First-principles data

Calculations on zavaritskite (BiOF) in P4/nmm with r²SCAN shifted to the HSE06 gap+SOC yield an ordinary index no at 589 nm (E ⊥ c) of 2.29 and a nc(589 nm) of 2.15. Experiment gives it a refractive index of 2.213 (zavaritskite, at 589 nm, in the basal plane) and a refractive index of 2.213 (zavaritskite, at 589 nm).
Calculations on Cu2Al2TeS3 in C2, monoclinic with r²SCAN shifted to the HSE06 gap yield a refractive index for 589 nm light polarised at an angle of 31° to the a-axis of 2.66, a refractive index along the b axis at 589 nm of 2.66 and a n at 589 nm along the indicatrix axis 57° from the crystallographic c axis of 2.69.